{"compound": "AgIn4AlTe8", "space_group": "P-42m", "method": "r2SCAN+rVV10", "1D u_rms(Ag) at 0 K [Å]": 0.054, "1D u_rms(In) at 0 K [Å]": 0.044, "1D u_rms(Al) at 0 K [Å]": 0.056, "1D u_rms(Te) at 0 K [Å]": 0.043}
{"compound": "InAlTe3", "space_group": "Cc", "method": "r2SCAN+rVV10", "E_f [eV/atom]": -0.5}